rev-vdW-DF2 predicts that a substitutional P impurity at the N site in Sr4N2BrI (No. 166) (site fraction 1/8) (remark: doubtful: it includes the strain energy of another functional's geometry) has a substitution energy of -0.17 eV.
HSE gives a substitutional Au impurity at the Pt site (site 1 of 3) in monoclinic Pt3Si (site fraction 1/24) a substitution energy of 1.07 eV.
r²SCAN predicts that I substituting for Se in rock-salt SnSe (Fm-3m) (1 in 16) (remark: doubtful: the cells may differ in a second way, such as a distortion that only some of them made, so their differences needn't come from the stated change) has a substitution energy of 0.67 eV.
HSE gives a substitutional Mn impurity at the Co site in NbIr2Co (No. 123) (site fraction 1/8) (remark: doubtful: it includes the strain energy of another functional's geometry) a substitution energy of -5.17 eV.
r²SCAN gives a substitutional Zn impurity at the Au site in Ca3Pd8Au (No. 160) (site fraction 1/4) a substitution energy of -0.01 eV.
LDA predicts that Bi substituting for Sn in Ca4Sn3GeN8 (R-3m) (1 in 6) (remark: doubtful: it includes the strain energy of another functional's geometry) has a substitution energy of 2.73 eV.
r²SCAN predicts that a substitutional N impurity at the O site (next to 1 Ir and 1 W) in NbWIrO9 (No. 143) (site fraction 1/27) has a substitution energy of 3.10 eV.
SevenNet-0 (machine-learned potential) gives Ga substituting for Zn in BeZn3Te4 (P-43m) (1 in 12) a substitution energy of 0.14 eV.